Computed values

r2SCAN+rVV10 run on Hf(NMe2)4 adsorbed on bare amorphous InGaZnO4, molecular adsorbate, areal density 0.86 nm⁻² (remark: not checked against measurements; partly dissociated, with a bond stretched by over 18%; one small patch, and a learned potential made the glass) finished: adsorption energy, defined as E(adsorbate/surface) − E(surface) − E(free adsorbate) = -4.40 eV
HSE06-D3//r2SCAN+rVV10 run on trisilylamine adsorbed on fluorinated monoclinic HfO2(001), with 7.6 bridging F per nm², coverage 0.95 per nm², reacted: split into Si2NH6 (on Hf) and SiH3 (on O), 1 Si-N bond opened (remark: not checked against measurements; one of several forms of this termination; the surface is metastable, as it has a lower form; other products may be lower) finished: energy change on reactive adsorption of the gas-phase molecule (negative if exothermic) = -1.41 eV
r2SCAN+rVV10 run on ZrCl4 adsorbed on bare anatase TiO2(101), coverage 0.86 per nm², intact finished: substrate deformation energy E_def,sub = 1.88 eV, adsorbate strain energy (distortion/interaction analysis) = 2.75 eV, E_int between the deformed adsorbate and surface = -7.31 eV, nonlocal dispersion contribution to the adsorption energy = -0.63 eV, change in zero-point energy upon adsorption = 0.04 eV, highest normal-mode wavenumber of the adsorbate in the harmonic approximation = 410 cm⁻¹
RPBE//rev-vdW-DF2 run on reaction Ru(tmm)* → Ru(CH2C(CH)CH2)* + H* on Al-terminated RuAl(100) precovered with 1.9 tmm per nm², 1.07 nm² cell, tmm: trimethylenemethane (remark: the barrier may be too low, as DFT didn't follow the whole path) finished: intrinsic activation energy of the surface step, from the adsorbed reactant = 1.86 eV, change in transition-state energy from the clean surface, with both energies relative to the gas = 0.29 eV
DLPNO-CCSD(T)/CBS//B3LYP-D4 plus ωB97M-V/SMD solvation run on aqueous reaction H3PO4 + Ge(OH)3(NHGe(OH)3) → P(O)(OH)2(OGe(OH)3) + Ge(OH)3(NH2), 1 M undissociated species in pure water, implicit solvent only (remark: checked against only a few measurements) finished: Gibbs free energy change for the reaction at 25 °C = -14.5 kJ/mol
HISS run on interstitial O in amorphous In-Ga-Zn oxide (In:Ga:Zn = 3:2:1), at a site where it rests at charge 0 as a peroxide ion, with O bonded to Ga at 1.94 Å, Ga at 2.00 Å, and O bonded to Zn at 1.97 Å, Zn at 2.35 Å (remark: a learned potential made the glass; not checked against measurements, and a related check on crystals missed; one site in one model) finished: (-2/0) charge transition level below the CBM = 1.25 eV, (-2/0) charge transition level above the VBM = 2.20 eV
r²SCAN run on c-Si, Pt–vacancy pair, ground-state structure at each charge state q finished: min eig(Pij), elastic dipole tensor, q = -2, EF − E_VBM = 0 (positive for expansion) = -38.5 eV, P2 (principal elastic dipole components ordered P1 ≤ P2 ≤ P3, positive = expansive), q = -2, EF = E_VBM = -17.2 eV, maximum eigenvalue of the elastic dipole tensor Pij for q = -2 and EF = E_VBM (positive = expansive) = -17.2 eV
optB88-vdW//rev-vdW-DF2 run on transfer of the cyclic CCHCHCHCH ligand from adsorbed Rh(cyclo[CCHCHCHCH])(CO)2 to the Rh(111) surface, giving Rh(CO)2* and cyclo[CCHCHCHCH]* (remark: the same calculation in rev-vdW-DF2 missed its lab check; a ligand is bound by another atom than usual; the saddle has no imaginary mode on a rigid slab) finished: intrinsic activation energy of the surface step, from the adsorbed reactant = 0.72 eV